DFT results

[r2SCAN] (110)-oriented AlAg2Sc2 surface (Cmmm), t_film = 8.4 Å: vacuum work function = 3.26 eV
[BEEF-vdW] (11-20)-oriented ordered ZrSb0.5P0.5 surface (P63/mmc), t_film = 9.5 Å: vacuum work function = 4.27 eV
[r2SCAN-L] (110)-oriented ZnIr2Zr surface (Fm-3m), t_film = 6.6 Å: vacuum work function = 4.40 eV
[PBEsol] (001)-oriented Zn2Ti3N surface (P4132), t_film = 10.1 Å: vacuum work function = 3.77 eV
[TM] (010)-oriented Pd5Pt surface (C2/m), t_film = 4.1 Å: vacuum work function = 4.71 eV
[PBEsol] (100)-oriented BiSn2Ga2 surface (P4/mbm), t_film = 4.3 Å: vacuum work function = 4.22 eV
[HSE06] (110)-oriented AlIrZrMg surface (F-43m), t_film = 6.8 Å: vacuum work function = 3.81 eV
[PBEsol] (001)-oriented HfAs surface (Cmcm), t_film = 17.5 Å: vacuum work function = 3.41 eV
[r2SCAN] (010)-oriented Cu6NiPt surface (C2/m), t_film = 7.3 Å: vacuum work function = 4.79 eV
[r2SCAN] (11-20)-oriented AlCrTaC surface (P-6m2), t_film = 4.5 Å (remark: doubtful: the cell's symmetry or starting geometry may have kept it from a lower structure): vacuum work function = 4.03 eV
[r2SCAN] (100)-oriented PtUGe surface (Imm2), t_film = 4.3 Å (remark: doubtful): vacuum work function = 4.01 eV
[TM] NiV, slab model of the (110) surface, slab thickness ca. 9 Å, Miller indices {100} in the underlying cubic lattice, Pt substitution at the outermost Ni positions: vacuum work function = 4.83 eV
[BEEF-vdW] La2AgCu (Pmn21), (100) surface, 9.4 Å film: vacuum work function = 3.29 eV
[r2SCAN] (11-20)-oriented In4AuSb surface (R-3m), t_film = 6.9 Å: vacuum work function = 4.08 eV
[r2SCAN+D3(BJ)+SOC] (11-20)-oriented WTa2TiN4 surface (P3m1), t_film = 5.8 Å: vacuum work function = 4.41 eV
[PBEsol] (100)-oriented Zn8Ta surface (I4/mmm), t_film = 4.1 Å: vacuum work function = 4.33 eV
[HSE06] In2PdLa, slab model of the (001) surface, ~11 Å thick, outermost In replaced by Cd: vacuum work function = 3.79 eV
[LDA] (100)-oriented Al2Au2Y surface (I4/mmm), t_film = 6.1 Å: vacuum work function = 4.17 eV
[PBEsol] (100)-oriented AgAuZr6 surface (I4/mmm), t_film = 6.7 Å: vacuum work function = 3.89 eV
[LDA] (010)-oriented NiCoZr2 surface (P21/m), t_film = 4.0 Å: vacuum work function = 4.17 eV
[r2SCAN] (11-20)-oriented CuCoRu2 surface (P-6m2), t_film = 7.8 Å: vacuum work function = 4.33 eV
[PBEsol] CoScGe, slab model of the (10-10) surface, film thickness ~11 Å, plane indexed on the ordered lattice, Y replacing the outermost Sc atoms: vacuum work function = 3.19 eV
[PBEsol] (010)-oriented PdPtTeSe3 surface (Pc), t_film = 18.0 Å: vacuum work function = 4.73 eV
[r2SCAN] (001)-oriented Pt3RhNb surface (Cmcm), t_film = 5.8 Å: vacuum work function = 4.91 eV
[HSE12] OsAl2 (I4/mmm), (110) surface, 8.9 Å film (remark: doubtful): vacuum work function = 4.37 eV
[r2SCAN+SOC] (100)-oriented Zn2AuLaGe surface (I4mm), t_film = 6.3 Å (remark: doubtful: the cell's symmetry or starting geometry may have kept it from a lower structure): vacuum work function = 3.87 eV
[r2SCAN] (110)-oriented Zr4NO surface (I41md), t_film = 5.4 Å: vacuum work function = 3.52 eV
[r2SCAN+SOC] ZrTaIr2 (P4/mmm), (110) surface, 6.3 Å film: vacuum work function = 4.16 eV
[rev-vdW-DF2] Pt4HfS2Se8, Br_{Se} defect (site 6 of 8) in a sheet, 1 of 16 replaced: vacuum work function = 4.85 eV
[PBEsol] (101)-oriented Cu3YSr2O6 surface (P4/mmm), t_film = 3.6 Å: vacuum work function = 4.42 eV
[PBEsol] (001)-oriented Co2Mn5 surface (C2/c), t_film = 12.4 Å (remark: doubtful): vacuum work function = 4.38 eV
[optB88-vdW] (110)-oriented MoW5 surface (C2/m), t_film = 9.0 Å: vacuum work function = 4.26 eV